{"compound": "reconstructed, fluorinated rutile TiO2(110) surface with both terminal and bridging F, in which 5.2 O per nm² have each been replaced by 2 F", "system": "surface unit cell of 1.15 nm²", "method": "r²SCAN+rVV10", "remark": "a rebuilt layer, which a real surface needn't reach; from a provisional projection; sensitive to the slab's thickness", "average F–Ti ICOHP of added F bonded to 1 Ti [eV]": -6.51, "mean fluorine–titanium bond order (ICOBI) for added fluorine bound to 1 Ti": 0.99}